First-principles data

[PBEsol] Na2LaBiTeS3 [Pm, No. 6]: V/N = 26.2 Å3/atom
[PBEsol] In5N2AsSb2 [R3m, No. 160]: V/N = 24.7 Å3/atom
[rVV10] HfPd2Au [I4/mmm, No. 139]: E_f = -0.72 eV atom⁻¹
[PET-OMat-S (machine-learned potential)] Nb3V2CN4 [P3m1, No. 156]: V/N = 10.3 Å3/atom
[LDA] Ti4CN3 [R-3m]: DOS within ~0.2 eV of E_F = 0.360 states/eV per atom
[TPSS] La3RuZn2 [P4/mmm]: DOS within ~0.2 eV of E_F = 1.081 states/eV per atom
[SevenNet-0 (machine-learned potential)] Al4AsBi3 [P-43m, No. 215]: E_f = -0.05 eV atom⁻¹
[SevenNet-0 (machine-learned potential)] YZn3Sb3 [P63/mmc, No. 194]: shear modulus (VRH average) = 12.97 GPa, polycrystalline Young's modulus (Hill) = 35.64 GPa, elastic stiffness coefficient c11 = 73.53 GPa, elastic stiffness coefficient c12 = 48.41 GPa, elastic stiffness coefficient c13 = 35.02 GPa, elastic stiffness coefficient c33 = 53.43 GPa
[LDA] Mg2Hg2SSe3 [P3m1, No. 156] (remark: doubtful: the gap is so narrow that the bands may be crossed or inverted): calculated direct gap E_g,dir = 0.047 eV
[LDA] NaAlTe2 [C2, No. 5]: hole conductivity effective mass (directional harmonic mean) = 1.044 m0
[SevenNet-0 (machine-learned potential)] Pb3TeO4I2 [Amm2, No. 38] (remark: without LO-TO splitting): highest optical phonon frequency at Γ = 511 cm⁻¹
[Stillinger-Weber (force field)] coloradoite (HgTe), +1.5% biaxial strain in the (110) plane: strain-induced change in total energy = 2.973 meV per atom, ⟨σ_∥⟩ (tension positive) = 0.937 GPa
[HSE06] titanite-type CaGe2O5 [C2/c, No. 15]: calculated direct gap E_g,dir = 4.652 eV
[r²SCAN+D3(BJ)] Au2SiSe3 [Cmc21, No. 36]: calculated band gap E_g = 1.19 eV
[HSE06] HfNi2Cu [P4/mmm]: calculated band gap E_g = 0.00 eV
[PET-OMat-S+D3(BJ) (machine-learned potential)] InAlS3 [R3m, No. 160]: shear modulus (VRH average) = 21.12 GPa, polycrystalline Young's modulus (Hill) = 54.65 GPa, elastic stiffness coefficient c11 = 110.9 GPa, elastic stiffness coefficient c12 = 38.86 GPa, elastic stiffness coefficient c13 = 23.27 GPa, elastic stiffness coefficient c33 = 47.04 GPa